Crystal  Symmetry  Case  Method  Change of the net moment by a vacancy [μB]
NaCuTe2  P21/c, No. 14  neutral missing copper atom (V_Cu)  r2SCAN+rVV10  0.00
Aurivillius-phase CaBi2Ta2O9  Cmc21, No. 36  neutral missing oxygen atom (V_O)  r2SCAN meta-GGA  0.00